compound; symmetry; functional; result; experiment
monoclinic TlCd(NO2)3; Cm; DFT-r2SCAN; ΔE_f -0.46 eV per atom; -
tetragonal La2Bi; I4/mmm; r²SCAN+rVV10; net magnetic moment μ 0.31 Bohr magnetons per atom; -
Ca(OH)2-II; -; r²SCAN+rVV10; net magnetic moment μ 0.00 Bohr magnetons per atom; -
monoclinic GaI3; C2/m; DFT-HSE06; theoretical band gap 3.15 eV; -
tetragonal NaMn2H3O; I-4m2; DFT-r2SCAN; "largest site-resolved magnetic moment 3.54 Bohr magnetons; magnetization 0.00 T; min(E_non-FM) − E_FM -226.1 meV per magnetic atom"; -
Ti2O3; P-4m2; DFT-PBE; theoretical band gap 0.00 eV; Ti2O3 (R-3c): band gap 0.1 eV
Ti2NiAs; Pmn21; DFT-PBE; theoretical band gap 0.00 eV; -
orthorhombic Co2OCl2; Fddd; r²SCAN+U+rVV10; average volume per atom 16.1 Å3/atom; -
tetragonal Ba2Ca2As2O; I4/mmm; r²SCAN+rVV10; average volume per atom 26.6 Å3/atom; -
orthorhombic Hf8Fe11Co4Zn; Pmm2; DFT-r2SCAN; "largest site-resolved magnetic moment 2.63 Bohr magnetons; magnetization 0.84 T; modulus of the electron spin polarization P(E_F) 8 %; min(E_non-FM) − E_FM 34 meV per magnetic atom"; -
Tm2Ag5In; R-3m; DFT-PBE; average volume per atom 20.6 Å3/atom; -
tetragonal Be3SiB2; I-42d; DFT-r2SCAN; ΔE_f -0.06 eV per atom; -
monoclinic SrGaOsO5; C2/c; DFT-r2SCAN; ΔE_f -2.03 eV per atom; -
monoclinic Li4Co5O9; C2/m; r²SCAN+U; "largest site-resolved magnetic moment 2.35 Bohr magnetons; modulus of the electron spin polarization P(E_F) 100 %"; -
orthorhombic Ag2ZnGeS4; Pmn21; DFT-r2SCAN; net magnetic moment μ 0.00 Bohr magnetons per atom; -
triclinic K3V5Se10; P1; DFT-PBE; ΔE_f -0.88 eV per atom; -
trigonal Li2HfAs2; P-3m1; DFT-r2SCAN; average volume per atom 18.3 Å3/atom; -
LiFeSi2O6 clinopyroxene; P21/c; r²SCAN+U; ΔE_f -2.68 eV per atom; -
cubic Mg2CoH7; Fm-3m; DFT-PBE; theoretical band gap 1.30 eV; -
triple perovskite Ba3CoTa2O9; -; PBEsol+DMFT at 600 K, paramagnetic; "largest equal-time local moment ⟨m_z²⟩^(1/2) from dynamical mean-field theory (DMFT) 2.90 Bohr magnetons; largest long-time local moment (z component, paramagnetic DMFT) 2.9 Bohr magnetons; DMFT band gap in the paramagnetic phase 2.6 eV"; -
triclinic CuMoO4; P-1; DFT-r2SCAN; "D_calc 3.85 g/cc; formation energy with respect to competing phases 27 meV atom⁻¹; cohesion energy 5.10 eV per atom"; -
trigonal BeBC; P-3m1; DFT-PBE; ΔE_f 0.14 eV per atom; -
rhombohedral SrCdSe2; R3m; DFT-HSE06; theoretical band gap 1.95 eV; -
rhombohedral CaPb(CN2)2; R-3m; r²SCAN+rVV10; net magnetic moment μ 0.00 Bohr magnetons per atom; -